Si on Hf's site next to interstitial H in monoclinic HfO2 (space group P21/c) (net spin 0 μB at charge +1 and 1 μB at charge 0) was studied in HISS (remark: one charge is never the lowest (negative U); from an extrapolated curve; such values missed their lab check), where its Franck–Condon energy EFC in final charge state 0, from the ground-state geometry of initial charge state +1 equals 2.71 eV.
Within HISS, the Li_Al defect in wurtzite AlN (space group P6₃mc) (net spin moment: 3 μB for charge +1, 2 μB for charge 0, metastable defect configuration for charge 0) (remark: the spin is unsure; such values missed their lab check) is found to have a Franck–Condon energy EFC in final charge state +1, from the ground-state geometry of initial charge state 0 of 0.93 eV, a dimensionless Huang–Rhys coupling constant S for the defect relaxing in charge state +1 from its charge 0 geometry of 14, an effective phonon frequency ħΩ for charge state +1 in the +1/0 configuration coordinate diagram of 58 meV, a Franck–Condon energy EFC in final charge state 0, from the ground-state geometry of initial charge state +1 of 0.99 eV, a dimensionless Huang–Rhys coupling constant S for the defect relaxing in charge state 0 from its charge +1 geometry of 14 and an effective phonon frequency ħΩ for charge state 0 in the +1/0 configuration coordinate diagram of 64 meV.
Within DD-r2SCAN, Y on Al's site next to a vacancy of O in α-Al2O3 (space group R-3c) (net spin 1 μB at charge +3 and 0 μB at charge +2) (remark: such values missed their lab check) is found to have a Franck–Condon energy EFC in final charge state +3, from the ground-state geometry of initial charge state +2 of 1.60 eV, a dimensionless Huang–Rhys coupling constant S for the defect relaxing in charge state +3 from its charge +2 geometry of 25, an effective phonon frequency ħΩ for charge state +3 in the +3/+2 configuration coordinate diagram of 57 meV, a Franck–Condon energy EFC in final charge state +2, from the ground-state geometry of initial charge state +3 of 1.74 eV, a dimensionless Huang–Rhys coupling constant S for the defect relaxing in charge state +2 from its charge +3 geometry of 25 and an effective phonon frequency ħΩ for charge state +2 in the +3/+2 configuration coordinate diagram of 63 meV.
Within HISS, the (V_C + Sc_Si) complex in 4H-SiC (on a hexagonal C lattice site and a quasi-cubic Si lattice site, total spin moment 0 μB in the -1 charge state and 1 μB in the -2 charge state) (remark: the spin is unsure; a lower electronic state was found; such values missed their lab check) is found to have a Franck–Condon energy EFC in final charge state -1, from the ground-state geometry of initial charge state -2 of 0.53 eV, a dimensionless Huang–Rhys coupling constant S for the defect relaxing in charge state -1 from its charge -2 geometry of 11, an effective phonon frequency ħΩ for charge state -1 in the -1/-2 configuration coordinate diagram of 44 meV, a Franck–Condon energy EFC in final charge state -2, from the ground-state geometry of initial charge state -1 of 0.54 eV, a dimensionless Huang–Rhys coupling constant S for the defect relaxing in charge state -2 from its charge -1 geometry of 11 and an effective phonon frequency ħΩ for charge state -2 in the -1/-2 configuration coordinate diagram of 46 meV.